crystal  space group  system  method  remark  result
trigonal NiCuRb2Cl6  P-3m1, No. 164  -1% biaxial strain in the (0001) plane  GGA-PBEsol  doubtful  energy relative to the unstrained cell 0.816 meV/atom; mean in-plane stress, positive in tension -0.497 GPa
orthorhombic Co2MnCrZr2  Cmcm, No. 63  -1.5% biaxial strain in the (100) plane  SevenNet-l3i5 (machine-learned potential)  -  energy relative to the unstrained cell 5.746 meV/atom; mean in-plane stress, positive in tension -4.378 GPa
tetragonal Zr2Si  I4/mcm, No. 140  -1.2% uniaxial strain along [110]  CHGNet 0.3.0 (machine-learned potential)  -  energy relative to the unstrained cell 0.919 meV/atom; uniaxial stress, positive in tension -1.193 GPa
OsRuRh8  P2/m  -3% biaxial strain in the (100) plane, other dimensions held  HSE06 hybrid DFT  -  energy relative to the unstrained cell 64.67 meV/atom; mean in-plane stress, positive in tension -28.08 GPa
rhombohedral GaAgS2  R-3m, No. 166  +1.5% shear strain between [11-20] and [1-100]  MACE-MPA-0+D3(BJ) (machine-learned potential)  -  energy relative to the unstrained cell 0.396 meV/atom; shear stress 0.425 GPa
rhombohedral Al2Ga5As5Sb2  R3m, No. 160  +3% uniaxial strain along [0001]  GGA-PBEsol  -  energy relative to the unstrained cell 7.589 meV/atom; uniaxial stress, positive in tension 3.366 GPa
Ga6AsP5  C222  +1.6% uniaxial strain along [010]  PET-OMat-S (machine-learned potential)  -  energy relative to the unstrained cell 1.436 meV/atom; uniaxial stress, positive in tension 1.391 GPa
tetragonal Y2SeO6  I-42m, No. 121  -1% biaxial strain in the (110) plane  r2SCAN meta-GGA  -  energy relative to the unstrained cell 2.511 meV/atom; mean in-plane stress, positive in tension -2.717 GPa
trigonal SnSiO4  P312, No. 149  -3% biaxial strain in the (0001) plane  CHGNet 0.3.0 (machine-learned potential)  -  energy relative to the unstrained cell 7.348 meV/atom; mean in-plane stress, positive in tension -1.695 GPa
Mg3BN3  P4/mmm  +1.5% biaxial strain in the (100) plane  SOGGA11  -  energy relative to the unstrained cell 4.287 meV/atom; mean in-plane stress, positive in tension 4.374 GPa
tetragonal ZnCd4Se5  I-4, No. 82  -3.6% biaxial strain in the (001) plane, other dimensions held  SevenNet-l3i5+D3(BJ) (machine-learned potential)  -  energy relative to the unstrained cell 25.53 meV/atom; mean in-plane stress, positive in tension -4.464 GPa
tetragonal GaHg2AgTe4  I-42m, No. 121  -1.5% biaxial strain in the (001) plane  mBEEF  -  energy relative to the unstrained cell 2.735 meV/atom; mean in-plane stress, positive in tension -0.737 GPa
tetragonal Cu2BaO2  I41/amd, No. 141  +3% biaxial strain in the (001) plane  GGA-PBEsol  -  energy relative to the unstrained cell 6.060 meV/atom
rhombohedral SrGeF  R-3m, No. 166  +6.75% shear strain between [1-100] and [11-20]  PET-MAD-S 1.6 (machine-learned potential)  -  energy relative to the unstrained cell 11.52 meV/atom; shear stress 2.500 GPa
In7GaP2As6  Pmm2  +1% biaxial strain in the (001) plane  r2SCAN meta-GGA  -  energy relative to the unstrained cell 1.398 meV/atom; mean in-plane stress, positive in tension 0.839 GPa
rhombohedral Pt4GeTe5  R-3m, No. 166  +2.4% biaxial strain in the (11-20) plane  PET-OMat-S (machine-learned potential)  -  energy relative to the unstrained cell 9.257 meV/atom; mean in-plane stress, positive in tension 2.615 GPa
IrCuAl2  Cmme  -1.6% uniaxial strain along [010]  PET-OMat-S (machine-learned potential)  -  energy relative to the unstrained cell 3.014 meV/atom; uniaxial stress, positive in tension -4.472 GPa
tetragonal Pd5MnAs  P4/mmm, No. 123  -3% biaxial strain in the (001) plane  PET-OMat-S (machine-learned potential)  not the ground state  energy relative to the unstrained cell 17.86 meV/atom; mean in-plane stress, positive in tension -6.372 GPa
triclinic C2H8ClN5O  P-1, No. 2  -3% uniaxial strain along [001]  r2SCAN+D3(BJ)  -  energy relative to the unstrained cell 1.095 meV/atom; uniaxial stress, positive in tension -1.151 GPa
RbLiGeF6  P312  +3% biaxial strain in the (11-20) plane, other dimensions held  PBEsol+D3  -  energy relative to the unstrained cell 5.918 meV/atom; mean in-plane stress, positive in tension 1.928 GPa
monoclinic HgSn2Pb2S5  Cm, No. 8  +0.5% biaxial strain in the (001) plane  r2SCAN meta-GGA  -  energy relative to the unstrained cell 0.183 meV/atom; mean in-plane stress, positive in tension 0.278 GPa
CsScH2P2O8  P21/c  +4.5% uniaxial strain along [100]  GGA-PBEsol  -  energy relative to the unstrained cell 6.782 meV/atom; uniaxial stress, positive in tension 3.876 GPa
tetragonal W4VGe3  I4/mcm, No. 140  -0.75% biaxial strain in the (001) plane  r2SCAN meta-GGA  -  energy relative to the unstrained cell 2.684 meV/atom; mean in-plane stress, positive in tension -3.804 GPa
hexagonal CrSi2  -  -1% uniaxial strain along [0001]  SevenNet-l3i5 (machine-learned potential)  -  energy relative to the unstrained cell 0.867 meV/atom; uniaxial stress, positive in tension -2.345 GPa